First-principles data

1. Sc6C2NS2 (C2/m): r2SCAN stiffness coefficient c11 255 GPa, stiffness coefficient c12 65.2 GPa, stiffness coefficient c13 62.3 GPa, stiffness coefficient c22 251 GPa, stiffness coefficient c23 56.9 GPa, stiffness coefficient c33 212 GPa
2. SrPdAl4 (Cmcm): r2SCAN imaginary part of the interband dielectric function at 0.5 eV 65, imaginary part of the interband dielectric function at 0.75 eV 55, imaginary part of the interband dielectric function at 1 eV 38, imaginary part of the interband dielectric function at 1.25 eV 34, imaginary part of the interband dielectric function at 1.5 eV 26, imaginary part of the interband dielectric function at 2 eV 22
3. Sc6Sn2C (Fm-3m): r2SCAN Fermi-level density of states 0.89 per eV per atom
4. CsRe(H3PO4)(HPO4)2 (P-1): r2SCAN stiffness coefficient c24 -2.7 GPa, stiffness coefficient c25 -3.4 GPa, stiffness coefficient c26 -6.3 GPa, stiffness coefficient c34 -7.7 GPa, stiffness coefficient c35 -2.3 GPa, stiffness coefficient c36 2.1 GPa
5. HfZr2Fe9 (R-3m): r2SCAN site-resolved magnetic moment (Hf) -0.52 Bohr magnetons, site-resolved magnetic moment (Zr) -0.69 Bohr magnetons
6. Fr2KH3 (Immm): r2SCAN+rVV10 ΔHf -0.23 eV per atom
7. Tl2CdBr2Cl2 (Ama2): r2SCAN+rVV10 calculated Eg 3.29 eV
8. beta-WSi2: r2SCAN calculated minimum vertical band gap in the presence of SOC 0.80 eV
9. MoNi6Pd (P4/mmm): r2SCAN ΔHf 0.01 eV per atom
10. Ca2Pt2Ge3 (Cmcm): r2SCAN number of 5d electrons per platinum atom in filled states 9.1, centroid of the occupied Pt 5d PDOS (EF = 0) -3.46 eV, number of 4s electrons per germanium atom in filled states 1.5, centroid of the occupied Ge 4s PDOS (EF = 0) -9.05 eV, number of 4p electrons per germanium atom in filled states 3.2, centroid of the occupied Ge 4p PDOS (EF = 0) -3.33 eV
11. Ag3Zn3In (P63/m): r2SCAN principal EFG component Vzz at the In site -1.93 ×10²¹ V/m², (Vxx − Vyy)/Vzz at the In site 0.00, magnitude of CQ(In) 36.1 MHz, highest nuclear quadrupole resonance frequency of indium 6.02 MHz
12. Mg2Ni7P4 (Pmn21): r2SCAN average volume of magnesium atoms by Bader partitioning 5.7 Å³, average volume of nickel atoms by Bader partitioning 11.9 Å³, average volume of phosphorus atoms by Bader partitioning 16.5 Å³